r2SCAN+rVV10 run on HNMe2 adsorbed on bare Nb(110), coverage 0.81 per nm², intact finished: shortest adsorbate–surface N–Nb distance = 2.36 angstrom, largest change in d(C–N) from the free to the adsorbed molecule = 0.025 angstrom